Formula & Case & Method & Remark & Result \\
\hline
junction between β-In$_{0.25}$Al$_{0.75}$GaO$_3$ and β-Ga$_{1.75}$In$_{0.25}$O$_3$ on a (010) β-Ga$_2$O$_3$ substrate & - & a dielectric-dependent hybrid + spin-orbit coupling & this method failed a lab check: barrier for holes & hole barrier from the first layer into the second 0.037 eV \\
SrTe(100)/MgTe(10-10) & - & r2SCAN+rVV10 & - & work of separation 0.43 J/m²; shortest distance across 2.88 Å; interface dipole -1.40 eV \\
SnO(001)/YN(100) & - & r2SCAN+rVV10 & - & work of separation 0.41 J/m²; shortest distance across 3.55 Å; interface dipole 0.30 eV \\
NiAl(110)/TiCoSb(110) & - & r2SCAN+rVV10 & this method failed a lab check: work of separation & work of separation 3.49 J/m² \\
junction between KNbO$_3$ and Ag$_{0.5}$K$_{0.5}$NbO$_3$ on a (001) AgTaO$_3$ substrate & - & a dielectric-dependent hybrid + spin-orbit coupling & this method failed a lab check: barrier for electrons & electron barrier from the first layer into the second 0.120 eV \\
SrSn$_2$As$_2$(0001)/ferroelectric orthorhombic HfO$_2$(100) & - & r2SCAN+rVV10 & this method failed a lab check: work of separation & work of separation 0.45 J/m² \\
WSe$_2$(0001) covered by Co$_2$FeAl(111) & - & r2SCAN+rVV10 with HSE06 band edges & this method failed a lab check: a barrier's change between two metals on one substrate & electron barrier 0.54 eV; hole barrier 0.87 eV \\
zirconium substitution for titanium at the Ti$_5$Si$_3$(10-11)/Si(001) interface & 0.56×10¹⁴ cm⁻² & r2SCAN & the contact is strongly strained; an idealized interface; this method failed its lab check & segregation energy (from the interior of Ti5Si3) -0.32 eV \\